DFT results

formula	symmetry	case	method	result
In3GaN3As	#38	-	GFN1-xTB (tight binding)	lowest zone-centre optic mode frequency (negative when imaginary) 39.58 cm⁻¹
TaNbTiSi6	#3	-	PET-OMat-S (machine-learned potential)	lowest zone-centre optic mode frequency (negative when imaginary) 120.2 cm⁻¹
ordered Mg0.5Cd0.5S	#156	-1% uniaxial strain parallel to [11-20]	DFT-PBEsol	lowest zone-centre optic mode frequency (negative when imaginary) 58.27 cm⁻¹; mean high-frequency relative permittivity 5.027; static refractive index n(0) averaged over directions 2.242
AgAlSSe	#160	-3% equibiaxial strain in (0001)	DFT-PBE	lowest zone-centre optic mode frequency (negative when imaginary) 39.53 cm⁻¹
GaB12C2	R-3m	-	PET-OMAD-S (machine-learned potential)	lowest zone-centre optic mode frequency (negative when imaginary) 72.41 cm⁻¹
gallium nitride	-	+0.8% equibiaxial strain in (10-10)	Tersoff (force field)	lowest zone-centre optic mode frequency (negative when imaginary) 154.1 cm⁻¹
MgBe2P2	#164	-	DFT-r2SCAN	lowest zone-centre optic mode frequency (negative when imaginary) 171.7 cm⁻¹; mean high-frequency relative permittivity 8.630; static refractive index n(0) averaged over directions 2.938; birefringence (ne − no) 0.024
sodium bismuth sulfide	#166	under an applied pressure of 3 GPa	DFT-PBEsol	lowest zone-centre optic mode frequency (negative when imaginary) 103.3 cm⁻¹; mean high-frequency relative permittivity 8.822